{"compound": "Na2ZnSnO4", "space_group": "Pc", "method": "r2SCAN+rVV10", "net magnetization [μ_B/atom]": 0.0}
{"compound": "Li3BN2", "space_group": "I41/amd", "method": "DFT (r2SCAN)", "net magnetization [μ_B/atom]": 0.0}
{"compound": "Tm3NiAl3Si2", "space_group": "P-62m, #189", "method": "r2SCAN+rVV10", "remark": "4f moments left out", "net magnetization [μ_B/atom]": 0.0}
{"compound": "Nb2OF5", "space_group": "I4/mmm, #139", "method": "DFT (r2SCAN)", "remark": "the magnetic order is undecided", "net magnetization [μ_B/atom]": 0.0}
{"compound": "DyHf4Ru5", "space_group": "P4/mmm, #123", "method": "DFT (r2SCAN)", "remark": "4f moments left out", "net magnetization [μ_B/atom]": 0.0}
{"compound": "Ni3Ir2", "space_group": "R-3m, #166", "method": "DFT (r2SCAN)", "net magnetization [μ_B/atom]": 0.7}
{"compound": "Cu2GaSe3", "space_group": "Cc, #9", "method": "r2SCAN+rVV10", "net magnetization [μ_B/atom]": 0.0}
{"compound": "Ho4OsTe", "space_group": "Pnma, #62", "method": "r2SCAN+rVV10", "remark": "4f moments left out", "net magnetization [μ_B/atom]": 0.0}
{"compound": "K2Pd3S4", "space_group": "Fddd, #70", "method": "r2SCAN+rVV10", "net magnetization [μ_B/atom]": 0.0}
{"compound": "Co2Ge3", "space_group": "C2/c, #15", "method": "DFT (r2SCAN)", "remark": "the magnetic order is undecided", "net magnetization [μ_B/atom]": 0.0}
{"compound": "Sc3RhO6", "space_group": "R-3", "method": "hybrid DFT (HSE06)", "net magnetization [μ_B/atom]": 0.0}
{"compound": "Pd5Zn2P", "space_group": "Pbam, #55", "method": "DFT (r2SCAN)", "net magnetization [μ_B/atom]": 0.0}
{"compound": "In8TcAs7S32", "space_group": "I-4, #82", "method": "DFT (r2SCAN)", "remark": "the magnetic order is undecided", "net magnetization [μ_B/atom]": 0.0}
{"compound": "Ho2Ti2O7", "space_group": "Fd-3m", "method": "DFT (r2SCAN)", "remark": "4f moments left out", "net magnetization [μ_B/atom]": 0.0}
{"compound": "Hf3ZrO8", "space_group": "P-1, #2", "method": "hybrid DFT (HSE06)", "net magnetization [μ_B/atom]": 0.0}
{"compound": "AgCdInSe3", "space_group": "C2221", "method": "r2SCAN+rVV10", "net magnetization [μ_B/atom]": 0.0}
{"compound": "AlThSbO6", "space_group": "P312, #149", "method": "hybrid DFT (HSE06)", "net magnetization [μ_B/atom]": 0.0}
{"compound": "Y5As2Se", "space_group": "Pnma", "method": "r2SCAN+rVV10", "net magnetization [μ_B/atom]": 0.0}
{"compound": "Ti3PtN", "space_group": "Cmcm, #63", "method": "DFT (r2SCAN)", "net magnetization [μ_B/atom]": 0.0}
{"compound": "Mo7TeF48", "space_group": "Immm, #71", "method": "HSE06+D3", "net magnetization [μ_B/atom]": 0.0}
{"compound": "Ti3Tc", "space_group": "Immm", "method": "DFT (r2SCAN)", "net magnetization [μ_B/atom]": 0.0}
{"compound": "ErCu4Au", "space_group": "F-43m, #216", "method": "DFT (r2SCAN)", "remark": "4f moments left out", "net magnetization [μ_B/atom]": 0.0}
{"compound": "Te", "space_group": "P3121, #152", "method": "DFT (r2SCAN)", "net magnetization [μ_B/atom]": 0.0}
{"compound": "Ho3AlC3", "space_group": "Pmma, #51", "method": "r2SCAN+D4", "remark": "4f moments left out", "net magnetization [μ_B/atom]": 0.0}
{"compound": "CaTm2Te4", "space_group": "P2/m", "method": "r2SCAN+rVV10", "remark": "4f moments left out", "net magnetization [μ_B/atom]": 0.0}
{"compound": "Al16Ti7RuO40", "space_group": "Fmm2, #42", "method": "DFT (r2SCAN)", "remark": "the magnetic order is undecided", "net magnetization [μ_B/atom]": 0.0}
{"compound": "Sr4GeN4", "space_group": "P21/c, #14", "method": "DFT (r2SCAN)", "net magnetization [μ_B/atom]": 0.0}
{"compound": "Sb4SeS2", "space_group": "R-3m, #166", "method": "optB88-vdW", "net magnetization [μ_B/atom]": 0.0}
{"compound": "La3InTe6", "space_group": "Pnnm, #58", "method": "DFT (r2SCAN)", "net magnetization [μ_B/atom]": 0.0}
{"compound": "HfZr3O8", "space_group": "P-1", "method": "DFT (r2SCAN)", "net magnetization [μ_B/atom]": 0.0}
{"compound": "Pr2NiZn", "space_group": "Amm2", "method": "DFT (r2SCAN)", "remark": "4f moments left out", "net magnetization [μ_B/atom]": 0.0}
{"compound": "Cs8K8Pb15AuCl48", "space_group": "P1", "method": "r2SCAN+rVV10", "remark": "the magnetic order is undecided", "net magnetization [μ_B/atom]": 0.0}